DFT results

## Bi2CaO4 (R-3m)
r²SCAN+rVV10 results
remark: elastically unstable
D_calc: 6.82 g/cm³

## CrAs2F (C2)
r2SCAN results
D_calc: 5.01 g/cm³

## AgB3F12 (R3c)
r2SCAN results
D_calc: 2.88 g/cm³

## URb2Cl5 (Pnma)
r²SCAN+U results
D_calc: 3.97 g/cm³

## TcK2Br2Cl4 (C2/m)
r²SCAN+rVV10 results
D_calc: 3.24 g/cm³

## Au2AgGeSe4 (I222)
r²SCAN+rVV10 results
D_calc: 7.81 g/cm³

## Y2Ni6B (Fm-3m)
r2SCAN results
D_calc: 7.65 g/cm³

## Ag5BiSe4 (C2/m)
r2SCAN results
remark: elastically unstable
D_calc: 7.68 g/cm³

## Bi3Te2S2 (C2/m)
r²SCAN+rVV10 results
D_calc: 6.99 g/cm³

## Ga5AuCo4 (P4/mmm)
r2SCAN results
remark: elastically unstable
D_calc: 10.2 g/cm³

## Sc5Ge4 (Pnma)
r2SCAN results
D_calc: 4.80 g/cm³

## CuAsTeO6 (P-31c)
r2SCAN results
remark: elastically unstable
D_calc: 5.92 g/cm³

## Ni7Pt5 (Pmmm)
r2SCAN results
D_calc: 15 g/cm³

## La3AuGa3Ge2 (P-62m)
r2SCAN results
D_calc: 7.68 g/cm³

## CaSrSiS4 (Ama2)
r2SCAN results
D_calc: 2.76 g/cm³

## Cu3BaSb2 (C2/m)
r2SCAN results
remark: elastically unstable
D_calc: 7.06 g/cm³

## Ag3MnSe4 (I-42m)
r²SCAN+rVV10 results
D_calc: 5.84 g/cm³

## Bi2CuRuO6 (P21/c)
r2SCAN results
remark: elastically unstable
D_calc: 9.06 g/cm³

## HfSe2O8 (P-3m1)
r²SCAN+rVV10 results
D_calc: 4.86 g/cm³

## In3Pt4La2Ge (P-4m2)
r2SCAN results
D_calc: 11.1 g/cm³

## YSrO (C2/m)
r²SCAN+rVV10 results
D_calc: 3.29 g/cm³

## CrYF6 (C2/m)
r²SCAN+U+rVV10 results
remark: elastically unstable
D_calc: 4.16 g/cm³

## Al2Y6O (Fm-3m)
r2SCAN results
D_calc: 4.58 g/cm³

## Cs2NpAt6 (Fm-3m)
r²SCAN+rVV10 results
D_calc: 6.64 g/cm³

## V3Se4S2 (P-6m2)
r²SCAN+rVV10 results
D_calc: 4.89 g/cm³

## CrAuS2 (R3m)
r2SCAN results
D_calc: 7.18 g/cm³

## Ba2MgIn3Al4 (P-4m2)
r2SCAN results
D_calc: 4.70 g/cm³

## NbNaO3 (Pmn21)
r2SCAN results
D_calc: 4.60 g/cm³
measured: NbNaO3 (orthorhombic, Pbcm): density = 4.55 g/cm³

## Sn4CuPd3Sr2 (P-4m2)
r2SCAN results
D_calc: 7.45 g/cm³

## IrCuAsO6 (P-31c)
r2SCAN results
D_calc: 7.67 g/cm³

## NiFeY2Si4 (Amm2)
r2SCAN results
D_calc: 5.12 g/cm³

## TiTa2O6 (C2/m)
r²SCAN+U results
D_calc: 8.00 g/cm³